DFT results

DFT-r2SCAN predicts that Sc2AlBN4 (space group Pm, no. 6) has a ⟨d⟩ from the Sc site to its 4 NNs of 2.192 Å.

DFT-HSE06 predicts that ScAl3BN5 (space group Cm) has a ⟨d⟩ from the Sc site to its 4 NNs of 2.063 Å.

DFT-r2SCAN predicts that CsScSe2 (space group C2/c, no. 15) has a ⟨d⟩ from the Sc site to its 4 NNs of 2.568 Å.

DFT-r2SCAN gives InScSe2 (space group C2/m, no. 12) a ⟨d⟩ from the Sc site to its 4 NNs of 2.727 Å.

DFT-HSE06 predicts that Sc3AsS3 (space group Cm) has a ⟨d⟩ from the Sc site to its 4 NNs of 2.515 Å.